r2SCAN meta-GGA predicts that KEuSe<sub>2</sub>O<sub>6</sub> (No. 15) has a total magnetic moment per atom of 0.6 Bohr magnetons per atom. r²SCAN+rVV10 predicts that TlNaK<sub>2</sub>Br<sub>4</sub> (No. 10) has a formation energy relative to the convex hull of 31 meV per atom, an atomisation energy per atom of 3.05 eV atom⁻¹, a mass per unit volume of 3.91 g/cm³ and a formation energy with SOC of -1.625 eV atom⁻¹. r²SCAN+rVV10 shifted to the HSE06 gap predicts that PtNi<sub>2</sub>Rb<sub>2</sub>Se<sub>4</sub> (No. 69) has a real part of the refractive index for E ∥ a at 589 nm of 3.04, a real part of the refractive index for E ∥ b at 589 nm of 3.11 and a refractive index n in the crystallographic c direction at λ = 589 nm of 3.63. r2SCAN meta-GGA gives AlCr<sub>4</sub>V (No. 216) a nearest-neighbour spacing d(Cr–Cr) of 2.35 Å, a minimum Cr–Al interatomic distance of 2.77 Å and a minimum V–Cr interatomic distance of 2.77 Å. r²SCAN+U+rVV10 predicts that Cu<sub>2</sub>U<sub>3</sub>O<sub>8</sub>(CO<sub>3</sub>)<sub>2</sub>(OH)<sub>2</sub>·4H<sub>2</sub>O (No. 2) has a 1s orbital population per H atom (occupied states) of 0.3, a mean energy of the filled hydrogen 1s states measured from the valence band edge of -7.05 eV, a 2p orbital population per C atom (occupied states) of 1.4, a mean energy of the filled carbon 2p states measured from the valence band edge of -6.24 eV, a 2p orbital population per O atom (occupied states) of 4.7 and a mean energy of the filled oxygen 2p states measured from the valence band edge of -3.14 eV. r²SCAN shifted to the HSE06 gap predicts that Rb<sub>2</sub>Pt(H<sub>2</sub>O<sub>2</sub>)(CN)<sub>4</sub> (No. 15) has a n<sub>∞</sub> of 1.77, an optical permittivity ε<sub>opt</sub> of 3.12, a real refractive index (589 nm) of 1.90, a long-wavelength Δn of 0.019, a double refraction for 589 nm light of 0.264 and a direct absorption edge (α = 1 μm⁻¹) of 2.59 eV. r2SCAN meta-GGA gives Al<sub>4</sub>Ru<sub>5</sub>Zr (No. 123) a ρ × λ (worst axis) of 15.5 ×10⁻¹⁶ Ω m². r²SCAN+rVV10 gives SbS<sub>2</sub>O<sub>8</sub> (No. 164) a 5s orbital population per Sb atom (occupied states) of 1.3, a centroid of the occupied Sb 5s PDOS (E<sub>F</sub> = 0) of -7.81 eV, a 5p orbital population per Sb atom (occupied states) of 1.1, a centroid of the occupied Sb 5p PDOS (E<sub>F</sub> = 0) of -8.93 eV, a 3p orbital population per S atom (occupied states) of 1.2 and a centroid of the occupied S 3p PDOS (E<sub>F</sub> = 0) of -7.80 eV. r2SCAN meta-GGA gives ZnRhCrTi (No. 216) a calculated band gap of 0.0 eV. r2SCAN meta-GGA predicts that Al<sub>3</sub>CuLa<sub>3</sub>Ge<sub>2</sub> (No. 189) has a Cu quadrupolar coupling magnitude of 4.16 MHz, a highest-frequency Cu NQR line of 2.08 MHz, an electric field gradient V<sub>zz</sub> at Al of 1.22 ×10²¹ V/m², an Al-site field-gradient asymmetry parameter of 0.52, an Al quadrupolar coupling magnitude of 4.33 MHz and a highest-frequency Al NQR line of 1.24 MHz. r2SCAN meta-GGA gives Pd<sub>12</sub>La<sub>2</sub>P<sub>7</sub> (No. 147) a hyperbolic bandwidth of 0.00 eV and a ⟨ε<sub>2</sub>^inter⟩ (800–2500 nm) of 35. r2SCAN meta-GGA gives GaZrGe (No. 63) a R(450 nm) of 55 %, a R(550 nm) of 53 %, a R(633 nm) of 49 % and a R(650 nm) of 49 %. r²SCAN + SOC gives Cu6TaVSe8 (P-4m2) a spin-splitting energy ΔE (VB) of 0.00 meV and a conduction-band spin splitting Δ<sub>c</sub> of 0.00 meV. r²SCAN+rVV10 predicts that ScSr<sub>2</sub>GeSe<sub>5</sub> (No. 36) has an elastic tensor component C<sub>44</sub> of 21.4 GPa, an elastic tensor component C<sub>55</sub> of 31.3 GPa and an elastic tensor component C<sub>66</sub> of 29.1 GPa. r2SCAN meta-GGA gives Ca<sub>2</sub>CN<sub>2</sub>Cl<sub>2</sub> (No. 12) a mean atomic volume of 18 A^3/atom. HSE06 hybrid DFT predicts that LiTl3Zr2S6 (C2/m) has a calculated E<sub>g</sub> (direct) of 1.99 eV, a calculated band gap in the presence of spin-orbit coupling of 1.39 eV and a calculated minimum direct band gap with spin-orbit coupling of 1.82 eV.